According to HSE06+D3, (SCl3)(ICl4) [P1] has a magnetic moment per atom of 0.00 μB/atom.

According to r2SCAN, Nb2Mn3Zn [P6_3/mmc] has a magnetic moment per atom of 0.00 μB/atom.

At the r²SCAN+rVV10 level, MnAl3PS4 [P3m1] shows a magnetic moment per atom of 0.00 μB/atom.

According to r2SCAN, Hf8Ta4C7N4 [P3m1] has a magnetic moment per atom of 0.00 μB/atom.

According to r²SCAN+rVV10, Mg3SbO [Pm-3m] has a magnetic moment per atom of 0.00 μB/atom.

According to r2SCAN, BaInNb2N5 [Cmcm] has a magnetic moment per atom of 0.00 μB/atom.

At the PBEsol level, Ca3La2Fe2Nb2As2N6S [I4/mmm] shows a magnetic moment per atom of 0.00 μB/atom.

According to r²SCAN+U, CoPtGa2O6 [C2/c] has a magnetic moment per atom of 0.00 μB/atom.